C (space group Fd-3m, no. 227), N_C-Si_C complex, charge 0, spin 1/2, about Cs symmetry, nucleus: C with 4 C at 1.53 to 1.55 Å, 2.35 Å from the atom with the most spin | r2SCAN on HSE06 geometries (remark: in a test radical the isotropic part was over 25% off the all-electron value) | isotropic ¹³C hyperfine coupling constant 28.6 MHz | dipolar ¹³C hyperfine coupling constant T (A∥ = a_iso + 2T) 2.35 MHz